## substitutional nitrogen impurity (N_O) in an amorphous oxide of In and Ga in the atomic ratio 2:1, O site, first coordination shell in the undefected structure: 2 Ga (1.92, 1.94 Å) + 1 In (2.06 Å)
r²SCAN results
remark: a learned potential made the glass; not checked against measurements, and a related check on crystals missed; one site in one model; in a larger cell the conduction band may take its electrons
transition level (+/-) above Ev: 1.54 eV

## single tungsten atom adsorbed on a suspended WSi2N4 monolayer
r²SCAN+rVV10 + SOC results
remark: such values missed their lab check
donor level (+/0) above Ev: 0.73 eV
donor level (+/0) below Ec: 1.50 eV
(+1/0) transition level referenced to vacuum: -4.49 eV
acceptor level (0/-) above Ev: 1.82 eV
acceptor level (0/-) below Ec: 0.41 eV
(0/-1) transition level referenced to vacuum: -3.40 eV

## 3C-SiC (F-43m), Ag on C's site
r²SCAN with HSE06 band edges results
remark: less sure for a partly filled d or f shell
double donor level (2+/+) above Ev: 1.73 eV
double donor level (2+/+) below Ec: 0.50 eV

## β-Si3N4 (P63/m), Mg on Si's site next to O on N's site, in its lowest form at each charge
r²SCAN results
remark: its two charges lie on unlike sites or axes; not checked against measurements
acceptor level (0/-) above Ev: 0.05 eV
pressure coefficient of the (0/-1) charge transition level with respect to the valence band edge: -2 meV/GPa
shift per unit pressure of the (0/-1) trap depth measured from the conduction band edge, EC − ET: 16 meV/GPa

## polar orthorhombic zirconium dioxide, interstitial C atom
HSE results
remark: a lower state may be missing; a charge may not be stable; the host's gap may be too narrow; this method missed its lab check
acceptor level (0/-) above Ev: 3.50 eV
acceptor level (0/-) below Ec: 2.02 eV
double acceptor level (-/2-) above Ev: 3.56 eV
double acceptor level (-/2-) below Ec: 1.97 eV

## 2H-WSe2 (P63/mmc), La on W's site
HSE results
remark: the carriers may be the host's own; not converged with the cell's size; less sure for a partly filled d or f shell; not checked against measurements
acceptor level (0/-) above Ev: 0.41 eV
acceptor level (0/-) below Ec: 1.10 eV
double acceptor level (-/2-) above Ev: 0.86 eV
double acceptor level (-/2-) below Ec: 0.65 eV

## CuAu-type In0.5Ga0.5As, Ga vacancy, atomically ordered alloy, global-minimum geometry for each charge state q
r²SCAN results
remark: the spin is unsure; not checked against measurements
double acceptor level (-/2-) above Ev: 0.22 eV
pressure coefficient of the (-1/-2) charge transition level with respect to the valence band edge: -1 meV/GPa
shift per unit pressure of the (-1/-2) trap depth measured from the conduction band edge, EC − ET: 98 meV/GPa

## monoclinic HfO2 (P21/c), Ru on Hf's site, net spin 2 μB at charge +2 and 3 μB at charge +1
r²SCAN results
remark: the host itself traps this carrier about as well; this method missed its lab check
double donor level (2+/+) above Ev: 0.09 eV
double donor level (2+/+) below Ec: 4.50 eV

## Ge on Sn's site in free-standing monolayer 1T-SnSe2
r²SCAN+rVV10 + SOC results
remark: depends on the cell's size; one charge is never the lowest in HSE06 (negative U); such values missed their lab check
donor level (+/0) above Ev: -0.68 eV
donor level (+/0) below Ec: 1.75 eV
(+1/0) transition level referenced to vacuum: -6.97 eV

## Ni-for-Mo substitution in a freestanding 2H-phase MoS2 monolayer
r²SCAN+rVV10 results
remark: such values missed their lab check
donor level (+/0) above Ev: 0.18 eV
donor level (+/0) below Ec: 1.59 eV
(+1/0) transition level referenced to vacuum: -5.98 eV
acceptor level (0/-) above Ev: 1.27 eV
acceptor level (0/-) below Ec: 0.50 eV
(0/-1) transition level referenced to vacuum: -4.89 eV

## diamond (carbon), substitutional N, ground-state structure at each charge state q
HSE results
donor level (+/0) above Ev: 3.50 eV
pressure coefficient of the (+1/0) charge transition level with respect to the valence band edge: 11 meV/GPa
shift per unit pressure of the (+1/0) trap depth measured from the conduction band edge, EC − ET: -6 meV/GPa
experimental value: C (diamond, Fd-3m): defect level below the conduction band = 1.7 eV (for N, donor)

## monolayer penta-PdSe2 (free-standing) containing Ru_Pd
r²SCAN+rVV10 + SOC results
remark: such values missed their lab check
donor level (+/0) above Ev: -0.30 eV
donor level (+/0) below Ec: 1.90 eV
(+1/0) transition level referenced to vacuum: -5.90 eV
acceptor level (0/-) above Ev: 1.17 eV
acceptor level (0/-) below Ec: 0.44 eV
(0/-1) transition level referenced to vacuum: -4.44 eV

## cubic SrTiO3 (Pm-3m), interstitial Cr
G₀W₀@r²SCAN + r²SCAN relaxation energies results
remark: a lower state may be missing; less sure for a partly filled d or f shell; an unsure finite-size correction; the host's gap is unsure; not converged with the cell's size; not checked against measurements
transition level (6+/5+) above Ev: 0.28 eV

## zinc-blende boron phosphide (F-43m), interstitial As atom
HSE results
remark: a lower state may be missing; not converged with the cell's size; this method missed its lab check
donor level (+/0) above Ev: 0.65 eV
donor level (+/0) below Ec: 1.32 eV
acceptor level (0/-) above Ev: 1.17 eV
acceptor level (0/-) below Ec: 0.79 eV

## Sb on Ge's site in free-standing monolayer GeSe (puckered)
rev-vdW-DF2 results
remark: one charge is never the lowest in HSE06 (negative U); such values missed their lab check
donor level (+/0) above Ev: 0.61 eV
donor level (+/0) below Ec: 0.58 eV
(+1/0) transition level referenced to vacuum: -4.10 eV
acceptor level (0/-) above Ev: 0.84 eV
acceptor level (0/-) below Ec: 0.35 eV
(0/-1) transition level referenced to vacuum: -3.87 eV

## Au atom adsorbed on the surface of a freestanding 1T-PtSe2 monolayer
HSE results
remark: such values missed their lab check
donor level (+/0) above Ev: 0.68 eV
donor level (+/0) below Ec: 1.29 eV
(+1/0) transition level referenced to vacuum: -5.45 eV

## wurtzite gallium(III) nitride (P63mc), pair made of Ga-site Ge and a Ga vacancy, ground-state structure at each charge state q
HSE results
remark: not checked against measurements
double acceptor level (-/2-) above Ev: 1.90 eV
pressure coefficient of the (-1/-2) charge transition level with respect to the valence band edge: 5 meV/GPa
shift per unit pressure of the (-1/-2) trap depth measured from the conduction band edge, EC − ET: 33 meV/GPa

## ferroelectric LiTaO3 (R3c), interstitial Ar
r²SCAN with HSE06 band edges results
remark: the carriers may be the host's own; a lower state may be missing; the guest may have taken a host atom's site; an unsure finite-size correction; the host's gap is unsure; the carriers probably lie mostly on the host's atoms
transition level (4+/3+) above Ev: 1.04 eV
transition level (4+/3+) below Ec: 4.40 eV

## zinc-blende InAs (F-43m), interstitial Au
DD-RSH-CAM + a hydrogenic model with r²SCAN's band mass results
remark: a lower state may be missing; spin-orbit coupling matters here, and is left out; less sure for a partly filled d or f shell; this method missed its lab check
donor level (+/0) above Ev: 0.53 eV
donor level (+/0) below Ec: 0.00 eV

## Fe-for-Mo substitution in a freestanding 2H-phase MoTe2 monolayer
dielectric-dependent range-separated hybrid r²SCAN results
remark: such values missed their lab check
acceptor level (0/-) above Ev: 1.28 eV
acceptor level (0/-) below Ec: 0.63 eV
(0/-1) transition level referenced to vacuum: -4.12 eV

## freestanding buckled arsenene monolayer with one adsorbed Au atom
rev-vdW-DF2 results
remark: such values missed their lab check
donor level (+/0) above Ev: 0.21 eV
donor level (+/0) below Ec: 1.35 eV
(+1/0) transition level referenced to vacuum: -5.28 eV
acceptor level (0/-) above Ev: 1.20 eV
acceptor level (0/-) below Ec: 0.36 eV
(0/-1) transition level referenced to vacuum: -4.29 eV

## zinc-blende CdS (F-43m), interstitial P
G₀W₀@r²SCAN + r²SCAN relaxation energies results
remark: a lower state may be missing; not converged with the cell's size; not checked against measurements
acceptor level (0/-) above Ev: 2.07 eV

## trigonal LN, Li-site Ti
G₀W₀@r²SCAN + r²SCAN relaxation energies results
remark: less sure for a partly filled d or f shell; the host's gap is unsure; a doubtful quasiparticle; not converged with the cell's size; not checked against measurements
double donor level (2+/+) above Ev: 4.53 eV

## rutile (titania), Ti-site Sb
r²SCAN with HSE06 band edges + a polaron self-interaction correction results
remark: the host's gap is unsure; this method missed its lab check
donor level (+/0) above Ev: 3.17 eV
donor level (+/0) below Ec: 0.21 eV

## alpha-aluminium fluoride (R-3c), interstitial Cu atom
HSE results
remark: a lower state may be missing; less sure for a partly filled d or f shell; the host's gap may be too narrow; this method missed its lab check
double donor level (2+/+) above Ev: 2.97 eV
double donor level (2+/+) below Ec: 7.57 eV

## diamond cubic Si (Fd-3m), Au on Si's site next to C on Si's site, net spin 0 μB at charge +1 and 1 μB at charge 0
HSE results
donor level (+/0) above Ev: 0.26 eV
donor level (+/0) below Ec: 0.88 eV

## an extra La atom in amorphous Ga2O3, mean over cells' lowest sites
HSE06 on r²SCAN geometries results
remark: not checked against measurements; a learned potential made the glass; a charge between them is left out, as it didn't stay on the guest
transition level (3+/+) above Ev: 3.06 eV

## wurtzite AlN (P63mc), Ce on Al's site
HSE results
remark: less sure for a partly filled d or f shell; the host's gap may be too narrow; not checked against measurements
donor level (+/0) above Ev: 2.52 eV
donor level (+/0) below Ec: 3.08 eV

## an extra Cu atom in amorphous Y2O3, mean over cells' lowest sites
HSE06 on r²SCAN geometries results
remark: not checked against measurements; a learned potential made the glass; charge or spin leaves the guest in some cells
transition level (+/-) above Ev: 4.13 eV

## 2H-molybdenum diselenide (P63/mmc), Se-site F
HSE results
remark: this method missed its lab check
donor level (+/0) above Ev: 0.58 eV
donor level (+/0) below Ec: 0.83 eV

## ordered Mg0.125Zn0.875Se (F-43m), Mg-site La, alloy with ordered site occupancies
HSE06 + a hydrogenic model with r²SCAN's band mass results
remark: less sure for a partly filled d or f shell; the host's gap may be too narrow; this method missed its lab check
donor level (+/0) above Ev: 2.47 eV
donor level (+/0) below Ec: 0.02 eV

## cubic aluminum arsenide, Al-site Cu
DD-RSH-CAM results
remark: less sure for a partly filled d or f shell; this method missed its lab check
double acceptor level (-/2-) above Ev: 1.56 eV
double acceptor level (-/2-) below Ec: 0.67 eV